Simulation summary

Within r²SCAN+rVV10, the tetragonal SnO2(100)/tetragonal BaSrTi2O6(100) [perovskite (110)] interface is found to have a work of separation W_sep of 2.00 J m-2, a minimum interfacial distance of 2.01 Å and an interfacial dipole shift of 1.57 eV. Within r²SCAN+rVV10 with HSE06 band edges, the cubic BeSe(111)B/rhombohedral BaTiF6(11-20) heterojunction, coincidence cell 4 is found to have a valence band lineup (BeSe measured from BaTiF6) of 5.84 eV and a conduction band lineup (BeSe measured from BaTiF6) of 2.54 eV. Within r²SCAN+rVV10, the cubic CdTe(110)/zircon-type YVO4(100) interface is found to have a work of separation W_sep of 0.526 J m-2, a minimum interfacial distance of 2.39 Å and an interfacial dipole shift of 0.0127 eV. Within r²SCAN+rVV10, the orthorhombic Gd3NbO7(100)/zinc-blende ZnTe(110) interface is found to have a minimum interfacial distance of 1.94 Å. Pm-3m YMg(111) on P63/mmc Ru(0001) was studied in r²SCAN+rVV10, where its work of separation W_sep equals 3.26 J m-2, its minimum interfacial distance equals 2.69 Å and its Φ(YMg) − Φ(Ru) equals -2.34 eV. Within r²SCAN+rVV10, the Sn(100)/MoC(10−10) (tungsten carbide type) interface is found to have a work of separation W_sep of 2.13 J m-2, a work of adhesion Wad (at most 2γ_metal) of 1.19 J m-2, a contact angle (CA) of 0 deg and an interfacial separation of 2.12 Å. Pnma Ni2Si(101) on I4/mmm RbAgO(110) was studied in r²SCAN+rVV10, where its minimum interfacial distance equals 1.67 Å and its interfacial dipole shift equals 3.06 eV. C2/m Ni3Sn4(001) on Pnma Sb2Se3(100) was studied in r²SCAN+rVV10 with HSE06 band edges (remark: this method failed a lab check: a barrier's change between two metals on one substrate), where its Ec − EF at the interface equals 0.168 eV and its EF − Ev at the interface equals 1.17 eV. Within r²SCAN+rVV10, the cubic ScSb(100)/cubic TiN(100) interface is found to have a work of separation W_sep of 1.21 J m-2, a minimum interfacial distance of 2.38 Å and a Φ(ScSb) − Φ(TiN) of 1.49 eV. Within r²SCAN+rVV10, Fd-3m LiZn(110) on I41/amd TiO2(101) is found to have a minimum interfacial distance of 1.91 Å and an interfacial dipole shift of -1.09 eV. Y4NiGe8 in Pmm2 was studied in DFT (r2SCAN) (remark: the crystal is unstable), where its energy liberated by reaction with solid Al equals 0.56 eV per Al atom. the fcc Pt(100)/hexagonal CdS(10-10) interface, coincidence cell 4 was studied in r²SCAN+rVV10, where its minimum interfacial distance equals 2.27 Å and its interfacial dipole shift equals 0.886 eV.